Calculated properties

Compound & System & Method & Remark & Result \\
\hline
amorphous oxide of In and Ga in the atomic ratio 3:1 & O atom (bonded to 3 In at 2.11 to 2.17 Å), defect-free, quenched sample 6 & r2SCAN & such values missed their lab check; a learned potential made the glass & NQCC C_Q for ¹⁷O 4.44 MHz; EFG tensor asymmetry 0.57 \\
amorphous oxide of Ga and Zn in the atomic ratio 1:1 & O atom (bonded to 2 Ga and 1 Zn; 3.51 Å from the defect) at interstitial H (charge +1; as a hydroxyl; nearest metals Zn at 2.5 Å, Ga at 2.5 Å, Ga at 2.5 Å, Ga at 2.6 Å and Zn at 2.8 Å) & r2SCAN & such values missed their lab check; a learned potential made the glass; includes a lasting rearrangement of the glass & NQCC C_Q for ¹⁷O 5.30 MHz; EFG tensor asymmetry 0.42 \\
amorphous Ga-Zn oxide (Ga:Zn = 2:1) & O atom (bonded to 3 Ga; 2.95 Å from the defect) at an O vacancy holding one H (charge -1; as H on metal; the missing O was bonded to 2 Ga and 1 Zn; nearest metals Ga at 1.8 Å, Ga at 1.9 Å, Ga at 3.1 Å, Ga at 3.1 Å and Zn at 3.3 Å) & HSE06 on r2SCAN geometries & such values missed their lab check; a learned potential made the glass; metals trap two of the electrons & NQCC C_Q for ¹⁷O 4.82 MHz \\
amorphous In-Ga-Zn-O (In:Ga:Zn = 1:4:1) & O atom (bonded to 2 Ga and 1 Zn; 2.72 Å from the defect) at an O vacancy holding two H (charge +2; as one H on metal and a hydroxyl; the missing O was bonded to 3 Ga; nearest metals Ga at 1.5 Å, Zn at 2.9 Å, Ga at 3.0 Å, Ga at 3.0 Å and Ga at 3.0 Å) & LAK on r2SCAN geometries & such values missed their lab check; a learned potential made the glass; includes a lasting rearrangement of the glass & NQCC C_Q for ¹⁷O 4.30 MHz \\
amorphous In-Ga-Zn oxide (In:Ga:Zn = 3:1:1) & O atom (bonded to 2 In and 2 Ga at 1.90 to 2.62 Å), defect-free, quenched sample 7 & HSE06 on r2SCAN geometries & such values missed their lab check; a learned potential made the glass & NQCC C_Q for ¹⁷O 4.93 MHz \\
amorphous Ga₂O₃ & O atom (bonded to 3 Ga at 1.79 to 1.93 Å), defect-free, quenched sample 7 & r2SCAN & such values missed their lab check; a learned potential made the glass; the sign means little, as η is near 1 & NQCC C_Q for ¹⁷O -4.60 MHz; EFG tensor asymmetry 0.96 \\
amorphous oxide of In and Zn in the atomic ratio 1:1 & O atom (bonded to 4 In; 1.70 Å from the defect) at interstitial H (charge +1; as a hydroxyl; nearest metals Zn at 2.2 Å, In at 2.6 Å, In at 2.7 Å, In at 2.7 Å and In at 2.9 Å) & LAK on r2SCAN geometries & such values missed their lab check; a learned potential made the glass; the sign means little, as η is near 1 & NQCC C_Q for ¹⁷O 1.45 MHz \\
amorphous In-Zn oxide (In:Zn = 2:1) & O atom (bonded to 2 In and 1 Zn; 3.63 Å from the defect) at interstitial H (charge -1; as a hydroxyl; nearest metals Zn at 2.5 Å, Zn at 2.7 Å, In at 2.7 Å, In at 3.0 Å and In at 3.0 Å) & r2SCAN & such values missed their lab check; a learned potential made the glass; the structure isn't a minimum in HSE06; it may ionize in a larger cell; metals trap two of the electrons, and in HSE06 such forms are almost never as stable as charge +1; includes a lasting rearrangement of the glass & NQCC C_Q for ¹⁷O 4.86 MHz; EFG tensor asymmetry 0.76 \\